- FePt3 in Cmmm: r2SCAN meta-GGA interband contribution to ε2 at 0.5 eV 71, interband contribution to ε2 at 0.75 eV 56, interband contribution to ε2 at 1 eV 48, interband contribution to ε2 at 1.25 eV 47, interband contribution to ε2 at 1.5 eV 37, interband contribution to ε2 at 2 eV 25
- Zn2Sn2Sb3P in C2: r²SCAN+rVV10 nearest-neighbour bond length d(Zn–P) 2.36 angstrom, nearest-neighbour bond length d(Sn–P) 2.56 angstrom, nearest-neighbour bond length d(Zn–Sb) 2.62 angstrom